First-principles data

Calculations on the palladium tin selenide PdSnSe$_4$ (C2/m) with HSE06 + spin-orbit coupling yield an intrinsic charge-carrier density (n$_i$, 300 K) of 3e+16 cm^-3, an intrinsic charge-carrier density (n$_i$, 600 K) of 2.3e+18 cm^-3 and an intrinsic charge-carrier density (n$_i$, 900 K) of 1.3e+19 cm^-3.

With r2SCAN + spin-orbit coupling, we obtain for the copper zirconium selenide Cu$_2$ZrSe$_3$ (C2/m) (remark: The undoped crystal's own electrons and holes change the coefficient by 10 μV/K or more up to 10¹⁸ per cm³ at 600 K and up to 10¹⁹ at 900 K, and the second set's often at heavier doping and lower temperature too. Those values, of which some even have their sign reversed, hang on the gap, and on giving electrons and holes the same relaxation time. r2SCAN usually makes a gap too narrow. HSE06 gives these bands a gap of 1.01 eV) an intrinsic charge-carrier density (n$_i$, 300 K) of 9.3e+14 cm^-3, an intrinsic charge-carrier density (n$_i$, 600 K) of 5.6e+17 cm^-3 and an intrinsic charge-carrier density (n$_i$, 900 K) of 6.9e+18 cm^-3.

Calculations on cubic TbCu4In (F-43m) with r2SCAN + spin-orbit coupling (remark: The undoped crystal's own electrons and holes change the coefficient by 10 μV/K or more up to 10²⁰ per cm³ at 300 K, up to 10²¹ at 600 K and up to 10²¹ at 900 K, and the second set's often at heavier doping and lower temperature too. Those values hang on the overlap, and on giving electrons and holes the same relaxation time. r2SCAN can close a real gap. In the DFT code and without spin-orbit coupling, HSE06 gives these bands no gap) yield an intrinsic charge-carrier density (n$_i$, 300 K) of 6.7e+19 cm^-3, an intrinsic charge-carrier density (n$_i$, 600 K) of 9.9e+19 cm^-3 and an intrinsic charge-carrier density (n$_i$, 900 K) of 1.6e+20 cm^-3.

With r2SCAN + spin-orbit coupling, we obtain for the silver rhodium fluoride AgRhF$_4$ (P2$_1$/c) (remark: The undoped crystal's own electrons and holes change the coefficient by 10 μV/K or more up to 10¹⁸ per cm³ at 600 K and up to 10¹⁹ at 900 K, and the second set's often at heavier doping and lower temperature too. Those values hang on the gap, and on giving electrons and holes the same relaxation time. r2SCAN usually makes a gap too narrow. HSE06 gives these bands a gap of 2.27 eV) an intrinsic charge-carrier density (n$_i$, 600 K) of 1.6e+17 cm^-3 and an intrinsic charge-carrier density (n$_i$, 900 K) of 4.3e+18 cm^-3.

Calculations on the sodium uranium oxide Na$_2$UO$_4$ (Pbam) with r2SCAN + spin-orbit coupling yield an intrinsic charge-carrier density (n$_i$, 900 K) of 1.5e+16 cm^-3.

Calculations on the lanthanum platinum oxide La$_2$PtO$_4$ (Cmce) with r2SCAN + spin-orbit coupling (remark: The undoped crystal's own electrons and holes change the coefficient by 10 μV/K or more up to 10¹⁸ per cm³ at 600 K and up to 10²⁰ at 900 K, and the second set's often at heavier doping and lower temperature too. Those values, of which some even have their sign reversed, hang on the gap, and on giving electrons and holes the same relaxation time. r2SCAN usually makes a gap too narrow. HSE06 gives these bands a gap of 1.76 eV) yield an intrinsic charge-carrier density (n$_i$, 600 K) of 5.5e+17 cm^-3 and an intrinsic charge-carrier density (n$_i$, 900 K) of 9.4e+18 cm^-3.

With HSE06 + spin-orbit coupling, we obtain for the platinum sulfide PtS (P4$_2$/m) an intrinsic charge-carrier density (n$_i$, 600 K) of 1.5e+15 cm^-3 and an intrinsic charge-carrier density (n$_i$, 900 K) of 1.4e+17 cm^-3.

With HSE06 + spin-orbit coupling, we obtain for Ge$_3$Si$_{13}$ (P1) an intrinsic charge-carrier density (n$_i$, 600 K) of 2.2e+15 cm^-3 and an intrinsic charge-carrier density (n$_i$, 900 K) of 1.4e+17 cm^-3.

With r2SCAN + spin-orbit coupling, we obtain for alpha-AuSe (C2/m) (remark: The undoped crystal's own electrons and holes change the coefficient by 10 μV/K or more up to 10²¹ per cm³ at 300 K, up to 10²¹ at 600 K and up to 10²¹ at 900 K, and the second set's often at heavier doping and lower temperature too. Those values, of which some even have their sign reversed, hang on the overlap, and on giving electrons and holes the same relaxation time. r2SCAN can close a real gap. HSE06 gives these bands no gap) an intrinsic charge-carrier density (n$_i$, 300 K) of 4e+20 cm^-3, an intrinsic charge-carrier density (n$_i$, 600 K) of 4.3e+20 cm^-3 and an intrinsic charge-carrier density (n$_i$, 900 K) of 4.7e+20 cm^-3.

With r2SCAN + spin-orbit coupling, we obtain for the lithium cerium phosphide Li$_2$CeP$_2$ (P$\bar{3}$m1) (remark: The undoped crystal's own electrons and holes change the coefficient by 10 μV/K or more up to 10¹⁸ per cm³ at 600 K and up to 10¹⁹ at 900 K, and the second set's often at heavier doping and lower temperature too. Those values hang on the gap, and on giving electrons and holes the same relaxation time. r2SCAN usually makes a gap too narrow. HSE06 gives these bands a gap of 1.36 eV) an intrinsic charge-carrier density (n$_i$, 600 K) of 8.9e+17 cm^-3 and an intrinsic charge-carrier density (n$_i$, 900 K) of 2.4e+19 cm^-3.

Calculations on OSiSr$_3$ (Imma) with HSE06 + spin-orbit coupling yield an intrinsic charge-carrier density (n$_i$, 300 K) of 5.4e+13 cm^-3, an intrinsic charge-carrier density (n$_i$, 600 K) of 6.4e+16 cm^-3 and an intrinsic charge-carrier density (n$_i$, 900 K) of 9.9e+17 cm^-3.

With HSE06 + spin-orbit coupling, we obtain for CdCu$_2$GeSeTe$_3$ (Cm) an intrinsic charge-carrier density (n$_i$, 300 K) of 1.9e+14 cm^-3, an intrinsic charge-carrier density (n$_i$, 600 K) of 1e+17 cm^-3 and an intrinsic charge-carrier density (n$_i$, 900 K) of 1.2e+18 cm^-3.

With r2SCAN + spin-orbit coupling, we obtain for NaCl-type BiLu (remark: The undoped crystal's own electrons and holes change the coefficient by 10 μV/K or more up to 10²¹ per cm³ at 300 K, up to 10²¹ at 600 K and up to 10²¹ at 900 K, and the second set's often at heavier doping and lower temperature too. Those values, of which some even have their sign reversed, hang on the overlap, and on giving electrons and holes the same relaxation time. r2SCAN can close a real gap. HSE06 gives these bands no gap) an intrinsic charge-carrier density (n$_i$, 300 K) of 6.8e+20 cm^-3, an intrinsic charge-carrier density (n$_i$, 600 K) of 6.9e+20 cm^-3 and an intrinsic charge-carrier density (n$_i$, 900 K) of 7.2e+20 cm^-3.

With HSE06 + spin-orbit coupling, we obtain for the silver bismuth sulfide Ag$_3$BiS$_3$ (R3c) an intrinsic charge-carrier density (n$_i$, 900 K) of 3.1e+16 cm^-3.

With HSE06 + spin-orbit coupling, we obtain for YPdAs (Pnma) an intrinsic charge-carrier density (n$_i$, 300 K) of 5.2e+18 cm^-3, an intrinsic charge-carrier density (n$_i$, 600 K) of 2.3e+19 cm^-3 and an intrinsic charge-carrier density (n$_i$, 900 K) of 5.2e+19 cm^-3.

Calculations on the barium calcium magnesium arsenide BaCaMgAs$_2$ (Cmc2$_1$) with r2SCAN + spin-orbit coupling (remark: The undoped crystal's own electrons and holes change the coefficient by 10 μV/K or more up to 10¹⁸ per cm³ at 900 K, and the second set's often at heavier doping and lower temperature too. Those values hang on the gap, and on giving electrons and holes the same relaxation time. r2SCAN usually makes a gap too narrow. HSE06 gives these bands a gap of 1.19 eV) yield an intrinsic charge-carrier density (n$_i$, 600 K) of 2.6e+15 cm^-3 and an intrinsic charge-carrier density (n$_i$, 900 K) of 1.3e+17 cm^-3.

With r2SCAN + spin-orbit coupling, we obtain for SrCa$_3$Sn$_2$ intermetallic (Pmc2$_1$) (remark: The undoped crystal's own electrons and holes change the coefficient by 10 μV/K or more up to 10¹⁸ per cm³ at 600 K and up to 10¹⁹ at 900 K, and the second set's often at heavier doping and lower temperature too. Those values, of which some even have their sign reversed, hang on the gap, and on giving electrons and holes the same relaxation time. r2SCAN usually makes a gap too narrow. HSE06 gives these bands a gap of 0.57 eV) an intrinsic charge-carrier density (n$_i$, 300 K) of 9.3e+14 cm^-3, an intrinsic charge-carrier density (n$_i$, 600 K) of 3.9e+17 cm^-3 and an intrinsic charge-carrier density (n$_i$, 900 K) of 4.8e+18 cm^-3.

Calculations on the calcium bismuth iridium oxide Ca$_2$BiIrO$_8$ (Cmmm) with r2SCAN + spin-orbit coupling (remark: The undoped crystal's own electrons and holes change the coefficient by 10 μV/K or more up to 10¹⁹ per cm³ at 600 K and up to 10²⁰ at 900 K, and the second set's often at heavier doping and lower temperature too. Those values hang on the gap, and on giving electrons and holes the same relaxation time. r2SCAN usually makes a gap too narrow. HSE06 gives these bands a gap of 1.25 eV) yield an intrinsic charge-carrier density (n$_i$, 300 K) of 6e+16 cm^-3, an intrinsic charge-carrier density (n$_i$, 600 K) of 1.4e+19 cm^-3 and an intrinsic charge-carrier density (n$_i$, 900 K) of 1e+20 cm^-3.

Calculations on CdHg$_4$Se$_4$Te (I$\bar{4}$m2) with r2SCAN + spin-orbit coupling (remark: The undoped crystal's own electrons and holes change the coefficient by 10 μV/K or more up to 10¹⁹ per cm³ at 300 K, up to 10²⁰ at 600 K and up to 10²⁰ at 900 K, and the second set's often at heavier doping and lower temperature too. Those values, of which some even have their sign reversed, hang on the gap, and on giving electrons and holes the same relaxation time. r2SCAN can close a real gap) yield an intrinsic charge-carrier density (n$_i$, 300 K) of 2.8e+18 cm^-3, an intrinsic charge-carrier density (n$_i$, 600 K) of 9.4e+18 cm^-3 and an intrinsic charge-carrier density (n$_i$, 900 K) of 1.9e+19 cm^-3.

Calculations on Ca$_2$GaGeN (P2$_1$/m) with r2SCAN + spin-orbit coupling (remark: The undoped crystal's own electrons and holes change the coefficient by 10 μV/K or more up to 10¹⁹ per cm³ at 300 K, up to 10¹⁹ at 600 K and up to 10²⁰ at 900 K, and the second set's often at heavier doping and lower temperature too. Those values hang on the gap, and on giving electrons and holes the same relaxation time. r2SCAN usually makes a gap too narrow. HSE06 gives these bands a gap of 0.42 eV) yield an intrinsic charge-carrier density (n$_i$, 300 K) of 2.5e+18 cm^-3, an intrinsic charge-carrier density (n$_i$, 600 K) of 2e+19 cm^-3 and an intrinsic charge-carrier density (n$_i$, 900 K) of 5.2e+19 cm^-3.

With HSE06 + spin-orbit coupling, we obtain for the barium phosphide BaP$_2$ (P2$_1$/c) an intrinsic charge-carrier density (n$_i$, 600 K) of 1.4e+15 cm^-3 and an intrinsic charge-carrier density (n$_i$, 900 K) of 1.2e+17 cm^-3.

With HSE06 + spin-orbit coupling, we obtain for the calcium indium phosphide CaIn$_2$P$_2$ (P6$_3$/mmc) an intrinsic charge-carrier density (n$_i$, 600 K) of 5.1e+14 cm^-3 and an intrinsic charge-carrier density (n$_i$, 900 K) of 4.1e+16 cm^-3.

Calculations on the silver indium gallium telluride AgInGa$_4$Te$_8$ (C2) with r2SCAN + spin-orbit coupling (remark: The undoped crystal's own electrons and holes change the coefficient by 10 μV/K or more up to 10¹⁸ per cm³ at 600 K and up to 10¹⁹ at 900 K, and the second set's often at heavier doping and lower temperature too. Those values, of which some even have their sign reversed, hang on the gap, and on giving electrons and holes the same relaxation time. r2SCAN usually makes a gap too narrow. HSE06 gives these bands a gap of 0.75 eV) yield an intrinsic charge-carrier density (n$_i$, 300 K) of 1.3e+15 cm^-3, an intrinsic charge-carrier density (n$_i$, 600 K) of 3.3e+17 cm^-3 and an intrinsic charge-carrier density (n$_i$, 900 K) of 3.1e+18 cm^-3.

Calculations on Cd2ZnTe2Se (Cmc21) with r2SCAN + spin-orbit coupling yield an intrinsic charge-carrier density (n$_i$, 600 K) of 1.3e+14 cm^-3 and an intrinsic charge-carrier density (n$_i$, 900 K) of 1.2e+16 cm^-3.